Computed values

1. bare In0.5Ga0.5As(110), surface Ga atom (bonded to 3 As, and to O of the adsorbate; 0.6 Å below the adsorbate-free surface's top heavy atom) beside intact adsorbed acetic acid, coverage 0.69 per nm²: r²SCAN+rVV10 (remark: the alloy is an ordered stand-in) length of the Ga–As bond 2.46 angstrom, Ga–O bond length to the adsorbate 2.04 angstrom